Calculated properties

monoclinic NaOH, neutral vacancy on the H sublattice, 24-atom cell, from the pure elements; r²SCAN; formation energy: 2.63 eV
Ag2Cu5Al5 (P3m1); HSE12s; bulk modulus B: 95 GPa
ZrMoN2 (R-3, #148), Hf incorporated on the Zr sublattice (site 2 of 2), 1 in 12; r²SCAN; a: 5.150 Å; c-axis length: 17.39 Å; average bond length at the dopant site (6 nearest neighbors): 2.229 Å; per-atom volume change ΔV/V0: -0.168 %
MgY2Ag5 (I4/mmm, #139), neutral vacancy on the Ag sublattice (next to 8 Ag, 4 Mg and 2 Y), 32-atom cell; HSE; density of states N(E) averaged over approximately EF ± 0.4 eV: 0.448 states/eV per atom
NbW7 (R-3m), neutral Nb vacancy, 32-atom cell; HSE; density of states N(E) averaged over approximately EF ± 0.4 eV: 0.381 states/eV per atom
(010)-oriented Cu2SnS3 surface (Imm2, #44), 17.1 Å film; GGA-PBEsol; density of states N(E) averaged over approximately EF ± 0.2 eV: 0.044 states/eV per atom
TaWMo2, slab cut parallel to the (010) plane, about 9 Å thick (on the ordered crystal's own axes), with Nb for the outermost Mo; GGA-PBEsol; vacuum work function: 4.72 eV
TaNb4N5 (Cm, #8), O incorporated on the N sublattice (site 4 of 5), 6.67% O; GGA-PBEsol; density of states N(E) averaged over approximately EF ± 0.4 eV: 0.105 states/eV per atom
MgSn2As2, (11-20) film, about 8 Å thick (on the ordered crystal's own axes), with Zn for the outermost Sn; r²SCAN; E_vac − E_VBM: 4.80 eV
Sn3PtS7Te (R3m, #160), Bi incorporated on the Sn sublattice, 1 in 6; r²SCAN; substitutional energy: 1.18 eV
Ba2Sc2O5 (Pbam, #55), Se incorporated on the O sublattice (site 2 of 3), 1 in 20; optB86b-vdW; theoretical largest spacing between adjacent energy levels near the Fermi level: 2.268 eV; theoretical energy separation between the highest filled and lowest empty states: 2.268 eV
Fe5Co4Ge (C2/m), (100) surface, 17.2 Å film; GGA-PBEsol; density of states N(E) averaged over approximately EF ± 0.2 eV: 0.705 states/eV per atom; spin polarization ratio near the Fermi energy: -33.77 %; largest local spin magnetic moment μ_spin: 2.914 μB